formula; space group; theory; plasma frequency [eV]; rms Fermi velocity [×10⁵ m/s]; resistivity times mean free path [×10⁻¹⁶ Ω m²]; lowest plasma frequency [eV]; highest plasma frequency [eV]; resistivity times mean free path along best axis [×10⁻¹⁶ Ω m²]
Ta6WMo5; Immm; r2SCAN meta-GGA; 7.49; 7.70; 7.35; 7.05; 7.90; 6.68
PPdSr₆; #12; r²SCAN+rVV10; 1.67; 2.76; 52.5; 1.38; 1.99; 40.1